According to PET-OMat-S (machine-learned potential), MgCdZn2O4 in P3m1 has a volume of 13.4 Å³ per atom. According to RPBE, VO in I4/mmm has a net moment of 0.00 μB per atom. At the PBE level, PbTiO3 in Amm2 (constrained to the PbZrO3 lattice) shows a mean distance to the nearest neighbour of 1.974 Å and a mean distance from the Ti site to its 6 nearest neighbours of 2.136 Å. According to HSE06@PBE, PbGa2O4 in Cc has a calculated smallest direct gap of 4.774 eV.